DFT results

With rev-vdW-DF2, we obtain for SiCl2I2* → SiClI2* + Cl* on the Si/Ti-terminated C54-TiSi2(131) surface (lattice parameters a < b < c) (remark: not checked against measurements; an adsorbate has partly split) a reaction energy with each species adsorbed separately of -1.31 eV.

Calculations on the reaction BHOC(CH3)(CHC(CH3)(O))* → BOC(CH3)(CHC(CH3)(O))* + H* on Mo(110) with RPBE//rev-vdW-DF2 (remark: not checked against measurements) yield a reaction energy with each species adsorbed separately of 0.08 eV.

With optB88-vdW//r2SCAN+rVV10, we obtain for the reaction N-H* + SiMe2Cl2 → N-SiMe2Cl* + HCl (SiMe2Cl2 = dichlorodimethylsilane) on a-Si3N4 slab terminated by NH2 (4.3 nm⁻²) and NH (4.3 nm⁻²) (1.16 nm² surface unit cell) (remark: not checked against measurements; its edge-sharing tetrahedra may be unusually reactive; one patch of a glass that a learned potential made; other bonds change too; the adsorbed by-product has given its proton to another atom; the slab has a lower form) a reaction energy from the separated reactants to the adsorbed products of -1.34 eV and an energy required to desorb the gaseous product of 1.01 eV.

With RPBE//r2SCAN+rVV10, we obtain for the reaction B2H6(g) → BH3* + BH3(g) (dissociative adsorption; one BH3 stays on the C atom) at the two atoms of one dimer (bare Si and bare C) on hydrogen-passivated (2×1) reconstruction of the silicon (001) surface, outside the reaction site (surface cell area 2.36 nm²) (remark: not checked against measurements; other bonds change too) an E_rxn (separated products vs. separated reactants) of -0.18 eV.

With RPBE//rev-vdW-DF2, we obtain for the reaction RuCp2* + H* → Ru(Cp)* + CpH* on Ru(10-15) (remark: this method puts whole depositions too far uphill) a reaction energy with each species adsorbed separately of -1.86 eV.

Calculations on the reaction AsH3(g) → AsH2* + H* (dissociative adsorption) at the two atoms of one dimer (bare Si and bare Si) on clean Si(001)-2×1 having a lone phosphorus atom in the subsurface position just under the site (surface cell area 2.36 nm²) with rev-vdW-DF2//r2SCAN+rVV10 (remark: not checked against measurements) yield an energy of the product relative to the separated reactants of -2.30 eV.

With r2SCAN+rVV10//rev-vdW-DF2, we obtain for the reaction Al(CH3CH(CH2)CH3)(CH3CH(CH3)O)* → Al(CH3CH(CH3)O)* + CH3CH(CH2)CH3* on Al-terminated Al3Ti(110) (remark: this method puts whole depositions too far uphill) a reaction energy with each species adsorbed separately of 1.07 eV.

Calculations on the reaction O-H* + Hf(OiPr)4 → O-Hf(OiPr)3* + iPrOH (Hf(OiPr)4 = tetraisopropoxohafnium) on amorphous MoO3 with 4.1 OH per nm² (a model of molybdenum's native oxide) (1.46 nm² cell) with rev-vdW-DF2//r2SCAN+rVV10 (remark: not checked against measurements; one patch of a glass that a learned potential made) yield a reaction energy from the separated reactants to the adsorbed products of -1.69 eV, a reaction energy including product desorption, relative to the separated reactants of -0.91 eV and an energy required to desorb the gaseous product of 0.79 eV.

With r2SCAN+rVV10, we obtain for the reaction OH* + BuNH2 → C4H10N* + H2O (BuNH2 = butylamine) on methyl-terminated amorphous SiO2 with residual OH (2.8 Si-CH3 and 1.4 OH per nm²), a model of SiOCH (1.45 nm² surface unit cell) (remark: not checked against measurements; one patch of a glass that a learned potential made; the slab may have a lower form) a reaction energy from the separated reactants to the adsorbed products of -0.22 eV, a reaction energy including product desorption, relative to the separated reactants of 0.20 eV and an energy required to desorb the gaseous product of 0.42 eV.

With optB88-vdW//r2SCAN+rVV10, we obtain for the reaction [C2H5O]* + Mo(cht)(CO)3 → [C2H5O]Mo(cht)(CO)2* + CO (Mo(cht)(CO)3 = tricarbonyl(cycloheptatriene)molybdenum) at a full inhibitor layer of ethanol (bound by EtOH + OH* → C2H5O* + H2O; 5.4 per nm²), less one molecule per cell, on amorphous Al2O3 surface bearing 7.2 OH groups per nm² (1.11 nm² surface unit cell) (remark: not checked against measurements; one patch of a glass that a learned potential made; the slab has a lower form) a reaction energy from the separated reactants to the adsorbed products of 0.13 eV and a reaction energy including product desorption, relative to the separated reactants of 0.16 eV.

Calculations on the reaction H2(g) + Cl* → H* + HCl(g) (exchange with a surface group; the molecule's H atom bonds to the surface group's Cl atom, and the rest of the molecule stays on the surface) at a surface Al atom on AlN(0001) surface with spectator H adatoms away from the reaction site (3/4 ML H, with an H-terminated Al neighbour, 1.00 nm² supercell) with HSE06-D3(BJ)//r2SCAN+rVV10 (remark: not checked against measurements) yield an E_rxn (separated products vs. separated reactants) of 1.60 eV.

With r2SCAN+rVV10, we obtain for the reaction Hf(NMe2)4 → HfC8H24N4(H)* (in which the surface's O-H bond parts, with what it took from the surface in brackets; Hf(NMe2)4 = tetrakis(dimethylamido)hafnium) at a full inhibitor layer of pyrrole (bound by pyrrole + OH* → C4H4N* + H2O; 3.3 per nm²), less one molecule per cell, on amorphous HfO2 surface bearing 6.7 OH groups per nm² (1.19 nm² surface unit cell) (remark: not checked against measurements; a product has no bond to the surface, and might desorb; one patch of a glass that a learned potential made) a reaction energy from the separated reactants to the adsorbed products of -1.83 eV.

With r2SCAN+rVV10//rev-vdW-DF2, we obtain for CH3CHC(O)CHCCC(ads) → CH2CHC(O)CHCCC(ads) + H(ads) on the Ir(211) surface (remark: not checked against measurements) a reaction energy with each species adsorbed separately of -0.69 eV.

With rev-vdW-DF2, we obtain for the reaction CH3CH(CH3)NC(CH3)N* + O* → CH3C(CH3)NC(CH3)N* + OH* on Cu(111) (remark: not checked against measurements) a reaction energy with each species adsorbed separately of -0.13 eV.

Calculations on the elementary step *HI → *H + *I on the Si-terminated (111) surface of NiSi2 with optB88-vdW//rev-vdW-DF2 (remark: not checked against measurements) yield a reaction energy with each species adsorbed separately of -1.43 eV.

Calculations on the reaction O-H* + O-Hf(NMe2)3* → (O)2Hf(NMe2)2* + HNMe2 (later ligand exchange; following O-H* + Hf(NMe2)4 → O-Hf(NMe2)3* + HNMe2; the grafted Hf is bonded to two O and one OH of the surface) on hydroxylated monoclinic-phase ZrO2 (001), bridging OH site density 7.5 per nm² (surface cell area 1.07 nm²) with HSE06-D3(BJ)//r2SCAN+rVV10 (remark: not checked against measurements) yield a best-site reaction energy, products separated of 0.50 eV.